formula	system	method	remark	result
α-cristobalite SiO2(101) surface with a single-silanol density of 4.9 nm⁻²	reaction O-H* + V(NEtMe)4 → O-V(NEtMe)3* + HNEtMe (first ligand exchange), 1.63 nm² cell	rev-vdW-DF2//r²SCAN+rVV10	not checked against measurements	ΔE_ads before reaction (negative if bound) -0.93 eV; reaction energy from separated reactants to separated products, best site found -1.31 eV
(110) surface of silicon with every outermost atom terminated by a single hydrogen atom	etch step (*Si)(*SiH)Si(OH)2 + HF(g) → (*Si)SiF(OH)2 + *SiH2 (HF breaking the Si-Si chain bond; once the site has reacted with 1 H2O), 1.25 nm² cell	HSE06-D3(BJ)//r²SCAN+rVV10 with a ωB97M-V cluster correction	not checked against measurements	energy of adsorption before reaction (negative = favourable) -0.49 eV; product energy minus the sum of the isolated reactant energies -0.66 eV